DFT results

- AlBBaO4 in Cm, neutral O-site vacancy, O-rich: DFT (r2SCAN) formation energy 6.6 eV
- Hg3S2Te in Cc, neutral Hg-site vacancy, Hg-rich: r2SCAN+rVV10 formation energy 1.2 eV
- CN3Ti4 in R-3m, neutral N-site vacancy, N-rich: DFT (r2SCAN) formation energy 2.9 eV
- Ag2ZnGeTe4 in I-4, neutral Te vacancy, Te-rich: DFT (r2SCAN) formation energy 1.6 eV
- Ag3Mg5 in I4/mcm, neutral Mg-site vacancy, Mg-rich: DFT (r2SCAN) formation energy 0.7 eV
- EuInN in Cmcm, neutral N-site vacancy, N-rich: DFT (r2SCAN) formation energy 1.8 eV
- InSb2Te in P4/mmm, neutral Te-site vacancy, Te-rich: r2SCAN+rVV10 formation energy 1.7 eV
- AlNbO4 in I4_1md, neutral O-site vacancy, O-rich: hybrid DFT (HSE06) formation energy 6.0 eV
- iseite (Mn2Mo3O8), neutral O-site vacancy, O-rich: DFT (r2SCAN) formation energy 4.7 eV
- NaYIrO4 in Amm2, neutral O vacancy, O-rich: DFT (r2SCAN) formation energy 3.6 eV
- TiO2-II in Pbcn, neutral O vacancy, O-rich: DFT (r2SCAN) formation energy 5.7 eV
- AlCuLi2O4 in P2/m, neutral O-site vacancy, O-rich: DFT (r2SCAN) formation energy 2.2 eV
- C2CaCo in Amm2, neutral C-site vacancy, C-rich: DFT (r2SCAN) formation energy 1.4 eV
- AlHf2N MAX phase in P6_3/mmc, neutral N-site vacancy, N-rich: DFT (r2SCAN) formation energy 4.7 eV
- NNbTa in P4/nmm, neutral N-site vacancy, N-rich: DFT (r2SCAN) formation energy 2.6 eV
- LaPd3S4 in Pm-3n, neutral S-site vacancy, S-rich: DFT (r2SCAN) formation energy 2.6 eV
- Pb2Sb2Te5 in P-3m1, neutral Te-site vacancy, Te-rich: r2SCAN+rVV10 formation energy 1.9 eV
- AgGe3Te4 in Pm, neutral Te-site vacancy, Te-rich: DFT (r2SCAN) formation energy 1.2 eV
- Cu3SbSe3 in Pnma, neutral Cu-site vacancy, Cu-rich: DFT (r2SCAN) formation energy -0.3 eV
- Dy2Zr2N3 in C2/m, neutral N vacancy, N-rich: DFT (r2SCAN) formation energy 4.6 eV
- O6Pb2TiZr in I4mm, neutral Pb-site vacancy, Pb-rich: DFT (r2SCAN) formation energy 4.3 eV
- Mg2Rh3Bi in P-3m1, neutral Mg vacancy, Mg-rich: DFT (r2SCAN) formation energy 2.1 eV
- Bi3InTe6 in R3m, neutral Te-site vacancy, Te-rich: r2SCAN+rVV10 formation energy 0.9 eV
- Hf3NSb in Cmcm, neutral N-site vacancy, N-rich: DFT (r2SCAN) formation energy 3.6 eV